DFT results

An O atom (bonded to 2 Si at 1.59 to 1.66 Å with an angle of 150°; 3.3 Å from the defect's centre; 1.0 Å into the amorphous SiO2 from the Si/SiO2 interface at the channel's upper face) at a Si dangling bond (backed by three Si) (charge -1; 0.3 Å into the Si from the Si/SiO2 interface at the channel's upper face) in a stack of Si(001) channel with Al-doped HfO₂/SiO₂ as gate dielectric was studied in hybrid DFT (HSE06) (remark: one small model of the interface), where its ground-state IAO charge of O equals -0.90 e.

An O atom (bonded to 2 Si at 1.61 to 1.62 Å with an angle of 122°; 3.3 Å from the defect's centre; 0.5 Å into the amorphous SiO2 from the interface) at a Si dangling bond (backed by three Si, a centre of the Pb family) (charge 0; spin moment 1 μB; 2.2 Å into the Si from the interface) in a stack of SiO₂/Si(110) stack (structure 2) was studied in hybrid DFT (HSE06) (remark: one small model of the interface), where its ground-state IAO charge of O equals -0.90 e.